Simulation summary

| crystal | space group | case | functional | substitution energy E_sub [eV] |
|---|---|---|---|---|
| trigonal Cd3HgZn2S6 | P3m1 | Ga incorporated on the Cd sublattice (GaCd) (site 1 of 3), substituted fraction x = 1/12 | DFT (r2SCAN) | 0.96 |
| roquesite (CuInS2) | - | I incorporated on the S sublattice (IS), substituted fraction x = 1/16 | DFT (PBEsol) | 1.40 |